DFT results

BaAgAuS2 in Cmme
functional: PET-OMAD-S (machine-learned potential)
modulus of rigidity (Hill average): 20.04 GPa
isotropic Young's modulus in the Voigt–Reuss–Hill (VRH) scheme: 53.89 GPa
VRH Poisson's ratio: 0.344
v_L (polycrystal): 3.340 km s⁻¹
transverse acoustic velocity v_T in polycrystalline form: 1.627 km s⁻¹
Debye characteristic temperature from elastic data: 193.6 K

LaYSe4 in C2/m
functional: HSE06
modulus of rigidity (Hill average): 20.64 GPa
isotropic Young's modulus in the Voigt–Reuss–Hill (VRH) scheme: 55.41 GPa
maximum zone-centre vibrational frequency of the computational cell: 294.7 cm-1
VRH Poisson's ratio: 0.342
v_L (polycrystal): 4.029 km s⁻¹
transverse acoustic velocity v_T in polycrystalline form: 1.974 km s⁻¹

ZrTaNb2 in Fm-3m
functional: MACE-MPA-0 (machine-learned potential)
modulus of rigidity (Hill average): 5.19 GPa
isotropic Young's modulus in the Voigt–Reuss–Hill (VRH) scheme: 15.37 GPa
elastic modulus C11: 137.2 GPa
elastic modulus C12: 113.0 GPa
elastic modulus C44: 2.71 GPa
VRH Poisson's ratio: 0.479

ordered Sn0.25Ge0.75Se2 in C2
functional: PBEsol
modulus of rigidity (Hill average): 9.81 GPa
isotropic Young's modulus in the Voigt–Reuss–Hill (VRH) scheme: 24.59 GPa
maximum zone-centre vibrational frequency of the computational cell: 290.1 cm-1
enthalpy of mixing ΔH_mix from the I-42d end members GeSe2 and SnSe2: 0.474 meV per atom
VRH Poisson's ratio: 0.253
v_L (polycrystal): 2.484 km s⁻¹

ordered In0.4Ga0.4Al0.2As in Imm2
functional: PBEsol
modulus of rigidity (Hill average): 34.66 GPa
isotropic Young's modulus in the Voigt–Reuss–Hill (VRH) scheme: 88.00 GPa
VRH Poisson's ratio: 0.270
empirically estimated Vickers hardness: 5.234 GPa
v_L (polycrystal): 4.609 km s⁻¹

Ta2TiRh9 in P-3m1
functional: PET-OMat-S (machine-learned potential)
modulus of rigidity (Hill average): 142.9 GPa
isotropic Young's modulus in the Voigt–Reuss–Hill (VRH) scheme: 357.5 GPa
elastic modulus C11: 455.6 GPa
elastic modulus C12: 145.7 GPa
elastic modulus C13: 117.4 GPa
elastic modulus C33: 482.8 GPa

Ca4Ru in Pm-3m
functional: PET-OMat-S (machine-learned potential)
modulus of rigidity (Hill average): 13.76 GPa
isotropic Young's modulus in the Voigt–Reuss–Hill (VRH) scheme: 35.44 GPa
elastic modulus C11: 57.03 GPa
elastic modulus C12: 13.30 GPa
elastic modulus C44: 9.99 GPa
VRH Poisson's ratio: 0.288

ScSn2 in Cmcm
functional: PET-OMAD-S (machine-learned potential)
modulus of rigidity (Hill average): 38.58 GPa
isotropic Young's modulus in the Voigt–Reuss–Hill (VRH) scheme: 97.23 GPa
VRH Poisson's ratio: 0.260
v_L (polycrystal): 4.158 km s⁻¹
transverse acoustic velocity v_T in polycrystalline form: 2.368 km s⁻¹
Debye characteristic temperature from elastic data: 276.7 K